{"formula": "ZrSn2S2Se4", "case": "As substituting for Se (site 4 of 4) in a sheet, 1 in 12", "xc": "r²SCAN", "lattice constant a [Å]": 3.714, "lattice constant b [Å]": 20.05, "height between the outermost atoms [Å]": 3.558, "mean distance from the doped site to its 3 nearest neighbours [Å]": 2.685, "change in area per atom [%]": -0.269}
{"formula": "Ga2LaZn5", "sg": "Immm", "case": "substitutional germanium on the gallium site, sublattice concentration 1/8", "xc": "r²SCAN", "lattice constant a [Å]": 4.102, "lattice constant b [Å]": 7.116, "lattice constant c [Å]": 9.776, "mean distance from the doped site to its 7 nearest neighbours [Å]": 2.631, "change in volume per atom [%]": 0.076}
{"formula": "La2Ni2GeP", "sg": "Amm2", "xc": "r²SCAN", "lattice constant a [Å]": 8.394, "lattice constant b [Å]": 4.075, "lattice constant c [Å]": 7.072, "density [g/cm³]": 6.849, "mean distance to the nearest neighbour [Å]": 2.604, "mean distance from P to its 3 nearest neighbours [Å]": 2.355}
{"formula": "ordered NiSe0.5S1.5", "sg": "P-3m1", "xc": "r²SCAN+D3(BJ)", "lattice constant a [Å]": 6.783, "lattice constant c [Å]": 4.833, "density [g/cm³]": 5.046, "mean distance to the nearest neighbour [Å]": 2.267, "mean spacing of the layers [Å]": 4.833}
{"formula": "ordered Mg0.25Hg0.75Se0.5Te0.5", "sg": "Pmm2", "case": "substitutional antimony on the selenium site (next to 4 Hg), sublattice concentration 1/8", "xc": "r²SCAN", "lattice constant a [Å]": 4.504, "lattice constant b [Å]": 4.475, "lattice constant c [Å]": 12.71, "mean distance from the doped site to its 4 nearest neighbours [Å]": 2.721, "change in volume per atom [%]": 0.865}
{"formula": "CuIr2Zr", "sg": "P4/mmm", "case": "substitutional gold on the iridium site, 12.5% Au doping", "xc": "r²SCAN", "lattice constant a [Å]": 4.032, "lattice constant c [Å]": 3.748, "mean distance from the doped site to its 12 nearest neighbours [Å]": 2.818, "change in volume per atom [%]": 1.332}
{"formula": "PrC3O6H3", "sg": "R3m", "case": "substitutional phosphorus on the oxygen site (3-fold site), sublattice concentration 1/12", "xc": "GGA-PBEsol", "lattice constant a [Å]": 11.12, "lattice constant c [Å]": 4.117, "mean distance from the doped site to its nearest neighbour [Å]": 1.692, "change in volume per atom [%]": 6.082}
{"formula": "AsCu2SbSr", "sg": "P4/nmm", "case": "substitutional tin on the antimony site, sublattice concentration 1/8", "xc": "r²SCAN", "lattice constant a [Å]": 4.460, "lattice constant c [Å]": 10.32, "mean distance from the doped site to its 5 nearest neighbours [Å]": 2.626, "change in volume per atom [%]": -0.018}